Q: What does PBE0-D3(BJ)//ωB97X-D3(BJ) give for gaseous CoCl2(C2H4) (name: dichloro(ethylene)cobalt) (remark: not checked against measurements)?
A: The first vertical ionization energy is 9.44 eV, the vertical first electron affinity is 1.93 eV, the electron affinity (adiabatic) is 2.52 eV and the vertical detachment energy of the anion is 3.00 eV.

Task: estimate the rev-vdW-DF2 on r2SCAN+rVV10 geometries result for the reaction Si-C + HCl → Si-Cl + H-C of one molecule with one Si-C bond in hydrogenated amorphous silicon carbonitride (SiCN:H) with 39% H (modelled as Si36N22C28H54) (lowest found in a search over such bonds) (remark: barely checked against measurements; the glass is a bond-switching model; probably about 0.2 eV too low, to judge by coupled cluster on molecules; the molecule may have easier ways to react).
Answer: barrier height ΔE‡ relative to the infinitely separated molecule and glass -0.06 eV

Q: What does PBE0-D3(BJ)//ωB97X-D3(BJ) give for the gas-phase dissociative electron attachment e⁻ + OsF → Os + F⁻ (remark: not checked against measurements; includes a large, rough spin-orbit shift)?
A: The reaction threshold energy from thermochemistry at 0 K is 1.22 eV.

Q: What does transition-state theory on optB88-vdW//r2SCAN+rVV10 give for the reaction HfCl4 → HfCl3* + Cl* at a full inhibitor layer of butanethiol (bound by BuSH → C4H9S* + ½ H2; 6.1 per nm²) on clean (111) surface of copper (1.48 nm² surface unit cell, gas-phase pressure of 10 Pa) (remark: not checked against measurements; a higher saddle may lie on the way; a product has no bond to the surface, and might desorb; an inhibitor lifts off the surface, over an unknown barrier; includes a rearrangement of the surface; the inhibitors move aside, over an unknown barrier; with estimated vibrations)?
A: The log10 of the net turnover frequency in s⁻¹ at 150 °C, neglecting competing reactions is -21.6, the log10 of the net turnover frequency in s⁻¹ at 250 °C, neglecting competing reactions is -17.4 and the log10 of the net turnover frequency in s⁻¹ at 350 °C, neglecting competing reactions is -14.6.

Q: What does LAK + defect scattering theory give for the V_{Si} defect in TiSi2 (Cmcm) (Si (4c), 1NN: Si, 2.38 Å) (remark: not checked against measurements)?
A: The orientationally averaged specific residual resistivity (dilute limit) is 42.8 μΩ cm per at.%.

Q: What does PBEsol ΔSCF on r2SCAN+rVV10 geometries give for an I atom (bonded to 3 Ru of the surface) of reacted EtI (split into C2H5 (on Ru) and I (on Ru)) on bare Ru(0001) (coverage 0.99 per nm²) (remark: not checked against measurements; other products may be lower)?
A: The core-level I 3d5/2 binding-energy shift (relative to I bonded to C in gaseous EtI, after adding the adsorbate-free surface's work function) is -1.19 eV.

Task: estimate the transition-state theory on rev-vdW-DF2//r2SCAN+rVV10 result for the etch step NF3(g) → 3 F (each on 1 Ga) + N (on 1 N), which frees N2 (NF3 breaking its N-F bond) on clean GaN(10-10) surface (simulation cell of 0.99 nm²) (remark: not checked against measurements).
Answer: log10 of the rate of passage through the TS in s⁻¹ per free site from the gas-phase reactant at 1 Torr and 250 °C 4.3 and log10 of the rate of passage through the TS in s⁻¹ per free site from the gas-phase reactant at 1 Torr and 600 °C 3.8

Q: What does HSE06 + Boltzmann transport with a constant relaxation time give for CdBa (Pm-3m) (r2SCAN-relaxed structure) (remark: the same calculation in r2SCAN missed its lab check on Hall coefficients for a constant mean free path)?
A: The initial slope dρ_H/dB of the ordinary Hall resistivity at 295 K (negative if electron-like) is 0.372 ×10⁻¹⁰ m³/C.

Q: What does DFT-PBEsol give for the band of the antisymmetric C-H stretch of CH3 bonded to N (the 2nd highest in wavenumber of 3 such; one mode per cell) at the reacting site after the step O-H* + Mo(NtBu)2(NMe2)2 → O-Mo(NtBu)2(NMe2)* + HNMe2 on Q³ α-cristobalite SiO2(101) surface (4.9 SiOH nm⁻²) (in-plane cell area of 1.6 nm²) (remark: the product may have lower forms)?
A: The d_avg of the bonds involved in the stretching mode is 1.103 Å.

Task: estimate the PBEsol (partly with r2SCAN force constants) + T-matrix and Boltzmann transport result for C on B's site in zinc-blende BP (F-43m) (charge +1, no free-carrier scattering) (remark: the same calculation in r2SCAN missed its lab check on dopants that give free carriers).
Answer: defect density threshold for 10% suppression of κph at T = 300 K 1.9e+20 cm⁻³

Q: What does r2SCAN-D4//ωB97X-D3(BJ) give for the gas-phase dissociative electron attachment e⁻ + GaPhCl2 → GaPhCl + Cl⁻ (remark: not checked against measurements)?
A: The reaction threshold energy from thermochemistry at 0 K is 0.80 eV.

Q: What does LAK on r2SCAN geometries give for a Ga atom (bonded to 4 O; 2.78 Å from the defect) at an O vacancy (charge 0; the missing O was bonded to 1 In and 1 Ga; nearest metals Ga at 1.6 Å, In at 1.7 Å, Ga at 2.8 Å, Zn at 3.0 Å and Ga at 3.7 Å) in amorphous oxide with a metal composition of In:Ga:Zn = 1:4:1 (remark: such values missed their lab check; a learned potential made the glass)?
A: The nuclear quadrupole coupling constant C_Q of ⁷¹Ga is -15.3 MHz.

Q: What does RPBE//rev-vdW-DF2 give for the reaction Ta(CO)* → Ta* + CO* on N-terminated ε-TaN(10-11) (remark: the top lies below the separated reactants or products)?
A: The energy barrier for the surface reaction from the adsorbed initial state is 0.72 eV.

Task: estimate the DFT-r2SCAN result for wurtzite AlN with Sc on 8.33% of the cation sites ((0001) film at +1% biaxial strain, one quasi-random Al44Sc4N48 cell) (remark: the same calculation in r2SCAN+rVV10 missed its lab check).
Answer: electromechanical coupling factor kt² 11.8 %

Q: What does RPBE//r2SCAN+rVV10 give for the reaction Ge-H* + AlMe2(OiPr) → Ge-AlMe(OiPr)* + CH4 (ligand exchange on a hydrogen-ended surface) on Ge(100)-(2×1), with one H on each dimer atom (1.28 nm² cell) (remark: not checked against measurements)?
A: The pre-reaction adsorption energy, negative when bound is 0.38 eV, the E(separated products) − E(separated reactants) is -0.57 eV, the ΔE_rxn from the separated reactants to the adsorbed products, prior to desorption is -0.36 eV and the E_des (product) is -0.22 eV.

Task: estimate the r2SCAN with semicore states result for a Zn atom (bonded to 4 O at 1.88 to 2.16 Å) in non-crystalline InGaZnO4 formed by cooling at 270 kelvin per picosecond (undefected host, quenched structure no. 6) (remark: such values missed their lab check; a learned potential made the glass).
Answer: ⁶⁷Zn C_Q 35.5 MHz